At the SevenNet-l3i5 (machine-learned potential) level, Ni5AuSn6 [R-3] (remark: without LO-TO splitting) shows an ω_max(Γ) of 238 cm⁻¹.
At the LDA level, Rb2ZnSnTe4 [I-42m, #121] shows a B_0 of 23 GPa.
According to LDA, NbVAu2 [P4/mmm, #123] (+1.5% biaxial strain in the (110) plane, other dimensions held) has a density of states within about 0.2 eV of the Fermi energy of 1.194 states/eV per atom and a mean carrier speed at the Fermi energy of 3.316 10⁵ m/s.
At the PBEsol level, Sc3Cu2Zn [P4/mmm, #123] shows a lowest ω_opt(Γ) (< 0 if imaginary) of 104.0 cm⁻¹.